Computed values

When PtPdRh₆ (#65) is calculated with MACE-MPA-0 (machine-learned potential), the cell volume per atom is 14.4 Å³ per atom. We ran SG4 on Ba2NiAg3Si2 (P3m1) and found that its cell volume per atom is 23.0 Å³ per atom. When V₂MgO₅ (#63) (pressurized to 9 GPa) is calculated with DFT (r2SCAN), the cell volume per atom is 11.7 Å³ per atom. We ran DFT (r2SCAN) on Cd₄Cu₂La₃ (#12) and found that its cell volume per atom is 24.8 Å³ per atom.